With DD-PBE0 on HSE06 geometries, we obtain for the (C_O–F_O) defect complex in m-O₂Zr (charge 0, spin 1/2, on the O site with 4 Zr at a mean 2.21 Å and the O site with 3 Zr at a mean 2.09 Å, about C1 symmetry, nucleus: Zr with 6 O at 2.08 to 2.26 Å and 1 C at 2.27 Å, 2.27 Å from the atom with the most spin) (remark: this charge is never the stable one; the isotropic part lacks core polarization) a b(⁹¹Zr) (axial hf coupling, A∥ = a + 2b) of -7.72 MHz.